An Al-for-Sn substitution (AlSn) (site 3 of 6) in Sn6GeSi5 in Pm (1-in-12 replacement) was studied in r²SCAN, where its density of states N(E) averaged over approximately EF ± 0.4 eV equals 0.137 states/eV per atom.
Within rev-vdW-DF2, an In-for-Bi substitution (InBi) in intermetallic Ti6ZnBi in Pm-3 (1-in-4 replacement) is found to have a density of states N(E) averaged over approximately EF ± 0.4 eV of 1.391 states/eV per atom.
Within HISS, intermetallic Sc3Cu2Al7 in C2/m is found to have a density of states N(E) averaged over approximately EF ± 0.4 eV of 0.308 states/eV per atom.
YNi4Sb2 in P42/mnm was studied in rev-vdW-DF2, where its density of states N(E) averaged over approximately EF ± 0.4 eV equals 0.792 states/eV per atom.
Within OFR2, intermetallic Ti2Pt in I4/mmm is found to have a density of states N(E) averaged over approximately EF ± 0.4 eV of 0.695 states/eV per atom.
A neutral Pt vacancy (VPt) (site 1 of 3) in Pt3Sn2S3Se7 in P3m1 (45 atoms/cell) was studied in optB88-vdW, where its density of states N(E) averaged over approximately EF ± 0.4 eV equals 0.291 states/eV per atom.
Within HSE, Nb substituting for Al in A15 Mo3Al in Pm-3n (1 in 8) is found to have a density of states N(E) averaged over approximately EF ± 0.4 eV of 0.372 states/eV per atom.
Within MS0, intermetallic CoPt2Pd in P4/mmm is found to have a density of states N(E) averaged over approximately EF ± 0.4 eV of 0.919 states/eV per atom, a DOS spin polarization near EF of 12.34 % and a max. atomic spin moment ms of 2.181 μ_B.
the yttrium zirconium copper silicide YZrCu4Si4 in P4/mmm was studied in vdW-DF-cx, where its density of states N(E) averaged over approximately EF ± 0.4 eV equals 0.220 states/eV per atom.
intermetallic SrCaAu4Al2 in C2/m was studied in r²SCAN, where its density of states N(E) averaged over approximately EF ± 0.4 eV equals 0.399 states/eV per atom and its mixing energy relative to CaAu2Al and SrAu2Al in the P63/mmc structure equals 13.77 meV/atom.
Within r²SCAN, a neutral Co vacancy (VCo) (site 2 of 2) in intermetallic Fe4Co3Ni in R-3m (32 atoms/cell) is found to have a density of states N(E) averaged over approximately EF ± 0.4 eV of 0.712 states/eV per atom, a DOS spin polarization near EF of -62.79 %, a total spin magnetic moment of the cell of 72.27 μ_B and a max. atomic spin moment ms of 3.175 μ_B.
Within r2SCAN+SOC, Ta17RuC9 in R3m is found to have a density of states N(E) averaged over approximately EF ± 0.4 eV of 0.304 states/eV per atom.
Within r²SCAN, the titanium niobium tungsten nitride TiNbW2N4 in Pmm2 is found to have a density of states N(E) averaged over approximately EF ± 0.4 eV of 0.306 states/eV per atom.
Within GGA-PBEsol, MgSc2Pd3 in P4/mmm is found to have a density of states N(E) averaged over approximately EF ± 0.4 eV of 0.558 states/eV per atom.
Within GGA-PBEsol, Zr6GaBi2 in P-62m is found to have a density of states N(E) averaged over approximately EF ± 0.4 eV of 0.498 states/eV per atom, a Voigt–Reuss–Hill shear modulus of 54.86 GPa, an E_Hill of 141.5 GPa, an elastic stiffness coefficient c11 of 191.0 GPa, an elastic stiffness coefficient c12 of 85.63 GPa and an elastic stiffness coefficient c13 of 79.31 GPa.
Within r²SCAN, a Ga-for-Au substitution (GaAu) in intermetallic Zr2AuAl2 in C2/m (1-in-6 replacement) is found to have a density of states N(E) averaged over approximately EF ± 0.4 eV of 0.547 states/eV per atom.